Simulation summary

compound & space group & method & result \\
\hline
NbSr₂Na₃Se₆ & C2/m & r²SCAN+rVV10 & 4d orbital population per Nb atom (occupied states) 3.7; 4p orbital population per Se atom (occupied states) 5.0; occupied Se 4p band center relative to the valence band maximum -1.64 eV \\
ZrCrB & P4/nmm & r²SCAN & interstitial electron count per f.u. 0.04 \\
In₂Ru₃La₁₂ & I4/mmm & r²SCAN & hyperbolic spectral bandwidth Δ(ħω) 0.00 eV; average interband ε₂ between 800 and 2500 nm 45 \\
AsTe & Fm3̄m & r²SCAN+rVV10 & interband imaginary permittivity ε″ at 3 eV 2.0; interband imaginary permittivity ε″ at 5 eV 0.35 \\